DFT results

r²SCAN run on InGaZnO4 in a low-density amorphous state at 5.24 g/cm³, O atom (bonded to 1 In, 2 Ga and 1 Zn; 2.55 Å from the defect) at interstitial H (charge -1; as H on metal; nearest metals Zn at 1.6 Å, Zn at 1.7 Å, Ga at 2.7 Å, Zn at 3.1 Å and In at 3.1 Å) (remark: such values missed their lab check; a learned potential made the glass; usually not the lowest form at this charge) finished: ¹⁷O C_Q = -3.12 MHz, asymmetry parameter of the nuclear quadrupole interaction = 0.56